Computed values

Task: estimate the r2SCAN+rVV10 result for C20H10BF2N3S4 (P-1).
Answer: nearest neighbours (C–H) 1.08 Å, nearest neighbours (C–N) 1.32 Å, nearest neighbours (B–F) 1.37 Å, nearest neighbours (C–C) 1.37 Å and nearest neighbours (C–S) 1.72 Å

Task: estimate the r²SCAN result for EuPdP (P6_3/mmc).
Answer: nearest neighbours (Pd–P) 2.39 Å and nearest neighbours (Eu–Pd) 3.17 Å

Task: estimate the r2SCAN+rVV10 result for PbY2I2 (R-3m).
Answer: nearest neighbours (Pb–Y) 3.05 Å and nearest neighbours (Y–I) 3.18 Å

Q: What does r2SCAN+rVV10 give for Ba4PN (P2/m)?
A: The nearest neighbours (Ba–N) is 2.78 Å and the nearest neighbours (Ba–P) is 3.10 Å.

Task: estimate the r²SCAN result for BiMnO3 (Pnma).
Answer: nearest neighbours (Mn–O) 2.01 Å and nearest neighbours (Bi–O) 2.31 Å

Q: What does r²SCAN give for CaNb2O6 (Pbcn)?
A: The nearest neighbours (Nb–O) is 1.78 Å and the nearest neighbours (Ca–O) is 2.35 Å.

Task: estimate the r²SCAN result for K4Er3ScO8 (R-3m).
Answer: nearest neighbours (Sc–O) 2.19 Å, nearest neighbours (Er–O) 2.25 Å and nearest neighbours (K–O) 2.74 Å

Task: estimate the r²SCAN result for RuP3 (P-1).
Answer: nearest neighbours (P–P) 2.18 Å and nearest neighbours (Ru–P) 2.29 Å

Q: What does r2SCAN+rVV10 give for ordered ZnTe0.5Se0.5 (P3m1)?
A: The nearest neighbours (Zn–Se) is 2.44 Å and the nearest neighbours (Zn–Te) is 2.59 Å.

Q: What does r²SCAN give for ordered Hf0.25Zr0.75N (R-3m)?
A: The nearest neighbours (Hf–N) is 2.25 Å and the nearest neighbours (Zr–N) is 2.28 Å.

Task: estimate the r²SCAN result for Hf3GeO8 (I-42m).
Answer: nearest neighbours (Ge–O) 1.77 Å and nearest neighbours (Hf–O) 2.03 Å

Task: estimate the r²SCAN result for RuAl6 (Cmcm).
Answer: nearest neighbours (Ru–Al) 2.50 Å

Q: What does r²SCAN give for CaSnP4O12 (C2/c)?
A: The nearest neighbours (P–O) is 1.47 Å, the nearest neighbours (Ca–O) is 2.25 Å and the nearest neighbours (Sn–O) is 2.39 Å.

Q: What does r2SCAN+rVV10 give for Ti3TaS8 (R-3m)?
A: The nearest neighbours (Ti–S) is 2.42 Å and the nearest neighbours (Ta–S) is 2.44 Å.

Q: What does r²SCAN give for CrCoP (Pnma)?
A: The nearest neighbours (Co–P) is 2.20 Å and the nearest neighbours (Cr–P) is 2.43 Å.

Q: What does r²SCAN give for Ta2O5 (C2)?
A: The nearest neighbours (Ta–O) is 1.89 Å.

Q: What does r2SCAN+rVV10 give for CsCuUTe3 (Cmcm)?
A: The nearest neighbours (Cu–Te) is 2.61 Å, the nearest neighbours (U–Te) is 3.02 Å and the nearest neighbours (Cs–Te) is 3.78 Å.

Q: What does r2SCAN+rVV10 give for Mg2P2Se6 (C2/m)?
A: The nearest neighbours (P–Se) is 2.19 Å and the nearest neighbours (Mg–Se) is 2.74 Å.

Q: What does r2SCAN+rVV10 give for TaP2Se6 (R3)?
A: The nearest neighbours (P–P) is 2.20 Å, the nearest neighbours (P–Se) is 2.21 Å and the nearest neighbours (Ta–Se) is 2.55 Å.

Q: What does r²SCAN give for parsonsite (Pb2UO2(PO4)2)?
A: The nearest neighbours (P–O) is 1.52 Å, the nearest neighbours (U–O) is 1.79 Å and the nearest neighbours (Pb–O) is 2.30 Å.

Q: What does r2SCAN+rVV10 give for SrGe2P2 (R-3m)?
A: The nearest neighbours (Ge–P) is 2.52 Å and the nearest neighbours (Sr–P) is 3.03 Å.

Q: What does r2SCAN+rVV10 give for BiF5 (I4/m)?
A: The nearest neighbours (Bi–F) is 1.97 Å.

Q: What does r2SCAN+rVV10 give for YCl3 (P-31c)?
A: The nearest neighbours (Y–Cl) is 2.64 Å.

Task: estimate the r²SCAN result for Ba5Pb4SbO15 (C2/m).
Answer: nearest neighbours (Sb–O) 1.98 Å, nearest neighbours (Pb–O) 2.12 Å and nearest neighbours (Ba–O) 2.70 Å